Relaxed structures from a DFT study of an O vacancy near the interface of ZrO2/SiO2 on Si(001)

They can include metastable forms and reference structures, such as a clean host or a free molecule. Learned potentials proposed many of the starting structures, and made any amorphous part.

A periodic cell (H8O259Si244Zr66, charge +1, net moment 1 μB), relaxed in HSE06:
577
Lattice="10.8885 10.8885 0 -10.8885 10.8885 0 1.0815 -0.3679 38.1182" pbc="T T T"
O -2.564 8.096 0.218
O -8.013 13.601 0.167
O 2.865 13.604 0.164
O -2.553 18.989 0.221
Si 2.019 7.061 0.344
Si -1.427 9.253 0.285
Si -6.83 14.718 0.305
Si 4.04 14.729 0.301
Si -1.415 20.147 0.289
Si 1.616 1.718 0.449
Si 4.121 9.386 0.446
Si 1.613 12.601 0.445
Si 2.016 17.929 0.399
Si -3.701 6.98 0.537
Si -6.778 9.376 0.458
Si -3.669 17.85 0.523
Si -3.367 12.668 0.593
Si 7.531 12.687 0.6
Si -1.698 14.448 0.641
Si -1.694 3.573 0.66
Si 0.258 8.139 1.55
Si 2.842 10.93 1.649
Si 0.254 19.027 1.57
Si 3.032 5.46 1.7
Si -8.051 10.93 1.653
Si -2.401 10.891 1.741
Si 8.49 10.896 1.736
Si -5.201 13.649 1.684
Si 5.682 13.659 1.675
Si 3.037 16.337 1.739
Si -2.579 5.386 1.824
Si -5.254 8.195 1.795
Si 5.645 8.183 1.766
Si -2.565 16.261 1.825
Si 0.119 2.752 1.884
Si 0.115 13.636 1.877
Si -1.093 6.79 3.01
Si -9.355 9.524 3.027
Si 1.535 9.522 3.016
Si -6.607 12.257 3.006
Si 4.283 12.26 3.002
Si -1.092 17.673 3.02
Si 1.575 4.16 3.079
Si 4.341 6.789 3.132
Si -3.848 9.569 3.084
Si 7.041 9.563 3.069
Si 1.569 15.036 3.091
Si -1.095 1.282 3.215
Si -3.96 4.099 3.179
Si -6.545 6.788 3.157
Si -1.096 12.169 3.213
Si -3.954 14.984 3.18
Si -7.973 8.18 4.414
Si -2.472 8.158 4.394
Si 2.918 8.179 4.402
Si -5.252 10.912 4.417
Si 5.638 10.907 4.407
Si -7.951 13.627 4.396
Si 2.937 13.619 4.401
Si -2.477 19.044 4.392
Si -2.533 2.7 4.455
Si 0.222 5.483 4.454
Si -10.627 10.826 4.521
Si 0.263 10.824 4.516
Si -2.531 13.586 4.46
Si -5.245 16.346 4.548
Si 0.222 16.367 4.464
Si -5.24 5.456 4.562
Si -1.149 4.085 5.789
Si 4.258 4.075 5.825
Si -3.824 6.827 5.825
Si 1.573 6.838 5.8
Si -6.598 9.535 5.787
Si -1.145 9.49 5.821
Si 4.29 9.534 5.779
Si -3.9 12.248 5.808
Si 6.988 12.245 5.802
Si -9.276 12.256 5.805
Si 1.612 12.25 5.808
Si -1.15 14.971 5.795
Si 4.257 14.96 5.829
Si -3.831 17.715 5.819
Si 1.571 17.724 5.807
Si -1.148 20.377 5.82
Si -2.52 10.879 7.139
Si 8.367 10.878 7.137
Si 0.218 2.722 7.152
Si -2.489 5.441 7.185
Si 2.914 5.466 7.157
Si -5.221 8.183 7.161
Si 0.213 8.15 7.189
Si 5.665 8.183 7.157
Si -7.933 10.902 7.182
Si 2.957 10.897 7.182
Si -5.246 13.613 7.166
Si 0.219 13.608 7.154
Si 5.643 13.608 7.164
Si -2.494 16.33 7.184
Si 2.914 16.352 7.161
Si 0.209 19.039 7.191
Si -1.168 1.356 8.496
Si -3.884 4.075 8.52
Si 1.564 4.109 8.512
Si -6.589 6.803 8.514
Si 4.298 6.804 8.513
Si -9.314 9.524 8.521
Si -3.857 9.54 8.526
Si 1.576 9.523 8.523
Si 7.029 9.54 8.524
Si -1.168 12.245 8.5
Si -6.571 12.262 8.548
Si 4.317 12.258 8.548
Si -3.885 14.966 8.523
Si 1.563 14.995 8.514
Si -1.14 6.8 8.56
Si -1.144 17.688 8.56
Si 2.955 2.779 9.862
Si -5.237 5.439 9.885
Si 0.214 5.435 9.911
Si 5.65 5.441 9.886
Si -7.933 8.176 9.882
Si -2.519 8.17 9.903
Si 2.956 8.175 9.884
Si 8.367 8.171 9.903
Si -5.191 10.906 9.895
Si 0.172 10.862 9.853
Si 5.697 10.904 9.896
Si 11.06 10.863 9.852
Si -2.537 13.591 9.88
Si 8.352 13.59 9.879
Si 2.955 13.665 9.862
Si 0.211 16.323 9.91
Si 1.562 1.374 11.098
Si 1.563 12.262 11.1
Si -1.2 4.079 11.221
Si -3.899 6.81 11.245
Si 1.588 6.815 11.244
Si 6.988 6.812 11.246
Si -6.531 9.528 11.224
Si 4.358 9.527 11.227
Si -1.201 14.969 11.224
Si 1.587 17.704 11.242
Si 4.317 4.101 11.297
Si -1.18 9.533 11.29
Si 9.707 9.534 11.288
Si -3.86 12.242 11.313
Si 7.029 12.241 11.312
Si 4.318 14.988 11.296
Si -7.919 10.969 12.427
Si 2.969 10.968 12.429
Si 0.174 2.649 12.46
Si 0.175 13.538 12.461
Si -2.549 5.458 12.6
Si 2.967 5.512 12.635
Si 0.221 8.168 12.604
Si -2.55 16.349 12.602
Si 2.967 16.4 12.632
Si 0.22 19.057 12.602
Si -5.205 8.173 12.661
Si 5.683 8.173 12.664
Si -2.556 10.845 12.724
Si 8.332 10.844 12.724
Si -5.211 13.615 12.685
Si 5.678 13.613 12.684
Si 1.53 4.039 13.735
Si 1.532 14.928 13.735
Si -9.22 9.6 13.768
Si 1.668 9.6 13.771
Si -1.159 6.813 13.957
Si -6.611 12.2 13.955
Si -1.104 12.208 13.956
Si 4.278 12.201 13.956
Si 9.784 12.208 13.956
Si -1.159 17.704 13.959
Si -6.635 6.916 14.079
Si 4.253 6.917 14.083
Si -3.878 15.01 14.053
Si 7.013 15.007 14.051
Si -3.883 9.474 14.177
Si 7.006 9.474 14.18
Si 2.62 2.516 15.097
Si 0.042 5.174 15.092
Si 2.62 13.405 15.098
Si 0.043 16.065 15.092
Si 0.563 0.182 15.186
Si -2.166 2.964 15.22
Si -7.61 8.774 15.244
Si 3.279 8.776 15.247
Si 0.562 11.071 15.188
Si -2.166 13.855 15.217
Si -5.031 5.762 15.347
Si -5.791 10.399 15.254
Si 5.098 10.4 15.256
Si 5.856 5.764 15.352
Si -2.647 7.842 15.497
Si 8.243 7.843 15.502
O 1.563 1.391 15.63
O 1.563 12.28 15.629
O -1.051 4.08 15.698
O -1.05 14.971 15.696
O -3.825 6.761 15.8
O 7.065 6.762 15.801
H 0.824 5.797 16.182
H 0.823 16.686 16.184
O 3.038 3.326 16.444
O 3.037 14.21 16.448
O 0.321 10.253 16.593
O -2.721 13.097 16.555
O 8.168 13.093 16.559
O 0.319 21.138 16.589
O 2.499 8.664 16.72
H -5.511 10.825 16.655
H 5.377 10.827 16.657
O 2.498 19.548 16.716
O 5.136 5.401 16.77
O 5.137 16.279 16.761
O -1.98 8.099 16.988
O -1.982 18.987 16.996
Si 1.293 9.372 17.563
Si 1.291 20.257 17.559
Si 2.579 3.394 17.989
O -0.848 5.938 18.043
Si 2.578 14.28 17.994
O -4.416 14.435 17.973
O 6.468 14.425 17.976
O -0.849 16.826 18.05
O 1.065 4.006 18.126
Si -3.023 13.619 18.053
Si 7.866 13.615 18.057
O 1.065 14.893 18.13
Si 5.311 4.648 18.176
Si -1.097 7.527 18.232
Si 5.311 15.532 18.17
Si -1.097 18.415 18.239
O 0.34 8.264 18.256
O 0.34 19.152 18.257
O -1.668 3.502 18.535
O -1.667 14.389 18.536
O -8.249 12.805 18.615
O 2.642 12.805 18.625
O 3.82 4.21 18.668
Si -0.39 4.517 18.684
O -8.922 10.27 18.724
O 1.967 10.27 18.73
O 3.82 15.1 18.668
Si -0.39 15.404 18.689
O -3.395 12.405 19.027
O 7.501 12.404 19.039
O -4.964 5.57 19.353
O 5.921 5.568 19.367
Si -8.843 11.655 19.556
Si 2.049 11.653 19.566
O -1.862 7.768 19.674
O -1.857 18.659 19.684
O 0.542 1.25 19.953
O -4.249 10.117 20.043
O 0.545 12.138 19.96
O 6.643 10.117 20.056
O -0.186 4.745 20.266
Si -3.362 11.463 20.321
Si 7.53 11.464 20.334
O -0.186 15.632 20.27
O -1.781 11.143 20.552
O 9.111 11.14 20.567
Si -4.537 5.203 20.87
O -7.97 11.492 20.906
O 2.922 11.487 20.916
Si -4.535 16.09 20.883
Si -0.5 1.029 21.14
Si -0.507 11.918 21.138
O -3.088 4.569 21.168
O -3.085 15.456 21.176
Si -1.698 8.005 21.272
Zr -4.925 8.822 21.348
Si -1.697 18.893 21.283
Zr 5.969 8.82 21.359
O -5.619 15.053 21.532
O 5.264 15.058 21.517
O -4.563 6.669 21.58
O 6.33 6.667 21.594
O -0.532 8.961 21.672
O -3.84 12.133 21.706
O 7.052 12.13 21.721
O -0.54 19.859 21.689
O 3.251 5.773 21.783
O 3.239 16.664 21.769
Zr -1.184 4.476 21.875
Zr -1.18 15.365 21.883
O -0.863 2.416 21.966
O -6.761 8.25 21.996
O 4.134 8.25 22.009
O -0.867 13.304 21.966
O -1.574 6.601 22.133
O -3.055 8.575 22.066
O 7.835 8.573 22.082
O -1.572 17.49 22.143
O 2.829 3.174 22.249
O 2.838 14.056 22.248
Si 3.884 4.377 22.298
O 1.542 7.697 22.257
Si 3.88 15.272 22.285
O 1.534 18.588 22.259
O 0.183 0.302 22.424
O 0.159 11.182 22.424
Si 3.008 7.195 22.489
Si 3.002 18.085 22.481
O -5.503 10.284 22.65
O 5.395 10.282 22.667
Zr -7.782 11.94 22.818
Zr 3.123 11.938 22.828
O 0.373 4.807 23.237
Zr 0.683 9.242 23.205
O 0.376 15.692 23.244
Zr 0.68 20.129 23.216
Zr -3.335 6.637 23.388
O -8.311 9.979 23.372
O 2.58 9.978 23.375
Zr -3.327 17.526 23.406
Zr -4.327 11.768 23.596
Zr 6.573 11.764 23.615
O -6.036 12.83 23.661
O 4.871 12.833 23.684
O 1.594 1.841 23.844
O 1.591 12.719 23.826
O -4.441 5.026 23.95
O 3.843 15.492 23.94
Zr -0.465 1.565 24.05
O 3.848 4.59 23.957
O -2.056 4.892 24.021
Zr -0.469 12.447 24.048
O -2.053 15.776 24.032
O -4.44 15.915 23.965
O -2.491 12.902 24.103
O 8.401 12.909 24.104
O 3.325 18.103 24.148
O 3.326 7.209 24.156
O -5.02 7.62 24.153
O 5.871 7.615 24.168
Zr -6.462 9.213 24.217
Zr 4.432 9.209 24.227
Zr 1.831 3.852 24.263
Zr 1.84 14.729 24.259
Zr -0.49 6.05 24.809
O 0.552 7.855 24.773
O -0.26 10.633 24.847
Zr -0.482 16.928 24.828
O 0.554 18.737 24.782
O -2.193 7.465 24.854
O 10.621 10.645 24.852
O -2.19 18.34 24.882
O -4.686 10.182 24.976
O 6.218 10.173 25.001
Zr 5.021 5.944 25.125
Zr 7.498 14.53 25.147
Zr 5.016 16.832 25.108
O -7.2 11.227 25.201
O 3.703 11.217 25.202
Zr -3.391 14.523 25.15
O 0.098 3.087 25.371
O 0.102 13.962 25.366
O 1.349 5.503 25.554
O -4.339 12.597 25.616
O 6.572 12.586 25.641
O 1.359 16.383 25.56
Zr -6.381 13.102 25.804
Zr 4.531 13.089 25.833
O 2.691 3.054 26.026
O 2.705 13.911 25.999
Zr 2.115 7.331 26.123
O -7.196 8.779 26.131
O 3.699 8.769 26.134
O -5.316 14.916 26.096
O 5.574 14.914 26.076
Zr 2.125 18.217 26.129
O -4.209 6.286 26.462
O 6.682 6.286 26.482
O -2.325 9.805 26.594
O 8.59 9.781 26.644
O 3.733 16.927 26.64
O -1.139 6.016 26.687
O 3.726 6.056 26.655
O -1.121 16.902 26.712
Zr -2.618 7.622 26.853
Zr 8.292 7.591 26.892
Zr -0.394 10.401 26.893
Zr 10.509 10.44 26.914
Zr -4.111 10.686 26.851
Zr 6.796 10.673 26.873
O 1.458 0.807 27.02
O 1.287 9.142 26.993
Zr -7.873 10.484 27.026
Zr 3.027 10.474 27.021
O 1.458 11.668 27.008
O 1.27 20.035 27.006
O -2.916 3.767 27.053
O -2.909 14.645 27.053
O -0.962 1.48 27.18
O -0.967 12.337 27.175
Zr 0.929 2.752 27.269
Zr 0.937 13.609 27.259
O -6.195 11.819 27.465
O 4.713 11.776 27.48
O -4.418 8.863 27.687
O 6.479 8.855 27.724
Zr -4.393 4.932 28.032
O -0.912 8.023 28.029
Zr -4.393 15.809 28.046
O -0.92 18.844 28.139
O 1.823 6.859 28.187
O 1.876 17.769 28.189
O -0.511 3.947 28.338
O -3.642 12.038 28.308
O 7.243 12.037 28.347
O -0.5 14.811 28.328
O 2.229 3.814 28.499
Zr -2.007 13.385 28.524
Zr 8.873 13.396 28.54
O 2.254 14.652 28.45
Zr 3.351 5.509 28.639
O 4.926 14.552 28.638
Zr 3.334 16.372 28.637
O -2.859 6.223 28.668
O -5.994 14.6 28.671
O -2.858 17.07 28.694
Zr -0.937 5.915 28.824
Zr -0.925 16.771 28.876
O -5.708 6.41 28.98
O 5.197 6.418 28.987
O 2.8 9.649 29.004
O -8.089 9.688 29.006
O -0.253 10.35 29.022
O 10.621 10.352 29.022
Zr 0.836 8.543 29.094
Zr 0.828 19.42 29.123
Zr -5.299 12.768 29.358
Zr 5.594 12.775 29.385
Zr 5.753 8.347 29.549
Zr -5.176 8.359 29.514
O 0.907 12.765 29.532
O 0.909 1.908 29.556
O -3.584 14.34 29.575
O 7.333 14.408 29.588
O -5.521 10.518 29.804
O 5.357 10.436 29.873
O -7.178 12.425 30.062
O 3.714 12.371 30.052
O -0.002 7.092 30.239
O 0.151 17.862 30.259
Zr 2.337 3 30.371
O -1.624 12.729 30.429
O 9.27 12.785 30.429
Zr 2.355 13.863 30.361
O 2.867 15.991 30.523
O 2.858 5.287 30.558
O -3.6 8.238 30.571
O 7.35 8.239 30.572
Zr 3.538 10.335 30.688
Zr -7.324 10.375 30.684
Zr -0.006 11.382 30.722
Zr 10.889 11.385 30.747
O -1.312 15.501 30.937
O -1.237 4.707 30.992
O 0.987 9.363 31.036
O 0.961 20.266 31.035
O 4.343 8.397 31.108
O -6.485 8.515 31.072
O -4.974 13.301 31.44
O 5.887 13.343 31.432
Zr -2.92 14.104 31.565
Zr 7.992 14.205 31.568
O 1.935 0.888 31.794
O 1.929 11.727 31.801
O 1.181 3.78 31.927
O 1.088 14.564 31.864
Si -3.359 8.426 32.146
Si 7.732 8.455 32.122
O 3.648 3.446 32.158
Si -0.155 4.661 32.187
O 3.548 14.262 32.207
Si -0.277 15.383 32.16
O -3.829 4.962 32.268
Zr -0.012 8.053 32.268
O -3.78 15.806 32.255
Zr 0.299 18.779 32.322
O -1.086 10.712 32.353
O 9.89 10.961 32.436
O 2.423 18.095 32.43
O -1.7 18.784 32.368
O -1.921 7.818 32.458
O 7.462 9.996 32.512
Zr 2.778 5.215 32.639
O 0.582 6.067 32.63
O -3.576 9.962 32.561
Si 4.844 13.448 32.682
Si -6.001 13.456 32.69
Zr 2.561 16.064 32.661
O -2.95 12.564 32.8
O 7.933 12.671 32.806
O 0.36 16.72 32.776
O 3.161 9.786 32.879
O -7.715 9.857 32.901
O -4.513 7.588 32.981
O 6.554 7.593 32.964
O 4.245 11.968 33.046
Si -2.491 11.062 33.1
Si 8.438 11.174 33.105
O -6.665 12.029 33.071
O 4.806 5.948 33.17
Zr -6.84 7.979 33.171
Zr 4.281 8.038 33.171
Si 2.734 11.33 33.177
Si -8.172 11.383 33.183
O 4.69 16.793 33.169
Si -4.557 5.917 33.314
Si 6.464 5.925 33.292
O -1.067 14.485 33.29
O -0.958 3.825 33.356
O -5.424 14.169 34.035
O 5.434 14.161 34.025
O 0.233 8.705 34.109
O 0.312 19.594 34.128
O 1.902 0.823 34.501
O 1.932 11.635 34.508
O 2.383 5.202 34.555
O 2.41 16.096 34.614
O -3.721 5.834 34.709
O -2.57 10.928 34.728
O 8.295 10.993 34.721
O -3.64 16.709 34.702
O 3.297 7.603 34.833
Si -0.861 14.31 34.943
Si -0.836 3.52 34.989
O 3.411 18.496 35.011
O 0.655 13.742 35.29
O 0.671 2.936 35.354
O -1.686 7.476 35.442
O -2.057 13.37 35.44
O 8.858 13.421 35.401
O -1.608 18.338 35.44
O 3.522 2.518 35.526
O 3.512 13.375 35.519
O -1.217 15.776 35.514
O -1.277 4.942 35.617
Si 2.374 6.457 35.572
Si -0.19 8.132 35.56
Si 1.982 12.801 35.649
Si -5.738 13.642 35.569
Si 5.133 13.661 35.565
Si 2.438 17.337 35.649
Si -0.124 19.027 35.57
Si 1.982 1.962 35.664
Si -2.452 6.072 35.715
Si -3.029 12.104 35.746
Si 7.874 12.172 35.744
O -4.644 12.421 35.679
O 6.258 12.474 35.703
Si -2.358 16.929 35.694
O 0.877 6.966 35.88
O 0.943 17.877 35.94
O -0.097 9.203 36.798
O -5.408 14.638 36.815
O 5.436 14.669 36.809
O -0.08 20.105 36.808
O 2.876 5.951 37.024
O 1.907 1.238 37.108
O 1.898 12.107 37.107
O 2.877 16.776 37.105
O -3.105 6.046 37.196
O 8.22 11.719 37.24
O -3.005 16.875 37.176
O -2.705 11.662 37.251
H -0.133 3.619 37.448
H -5.044 9.581 37.369
H 5.858 9.608 37.365
H -0.14 14.498 37.426
O 4.122 7.897 38.046
O -6.775 7.876 38.09
